Calculated properties

WCrCo2 (P4/mmm) by r2SCAN → unscreened plasma frequency 4.97 eV, RMS Fermi velocity 4.69 ×10⁵ m/s, ρλ 10.0 ×10⁻¹⁶ Ω m², min. plasma freq. 4.72 eV, ω_p,max 5.43 eV, resistivity × MFP along the best axis 8.72 ×10⁻¹⁶ Ω m²